{"formula": "CHCH2OH adsorbed on Ir(111)", "xc": "rev-vdW-DF2", "shortest bond from adsorbate C to surface Ir [Å]": 2.09, "shortest bond from adsorbate O to surface Ir [Å]": 2.22, "longest C-H bond length within the adsorbate [Å]": 1.11, "C-C bond length within the adsorbate [Å]": 1.50, "C-O bond length within the adsorbate [Å]": 1.46, "O-H bond length within the adsorbate [Å]": 0.98}